First-principles data

Compound, Symmetry, Case, Functional, Theoretical band gap [eV]
Rb₂TeO₂F₄, No. 87, "uniaxial ε_[100] = -2.25%, ε_⊥ = 0", DD-r2SCANH, 8.70